## a-InGaZnO₄ cooled at a rate of 3 × 10¹² K/s, O atom (bonded to 1 In, 1 Ga and 2 Zn; 2.74 Å from the defect) at interstitial H (charge -1; as H on metal; nearest metals Ga at 1.6 Å, In at 2.1 Å, Zn at 2.6 Å, Zn at 3.2 Å and Zn at 3.3 Å)
r2SCAN results
remark: not checked against measurements; a learned potential made the glass; usually not the lowest form at this charge; includes a lasting rearrangement of the glass; without the cell's charged background, about 0.2 eV higher per unit of positive charge; with the core hole its sign may differ
initial-state O 1s binding-energy shift (relative to its element's mean in the defect-free film): 0.60 eV
initial-state O 1s binding-energy shift (relative to the same atom without the defect): 0.34 eV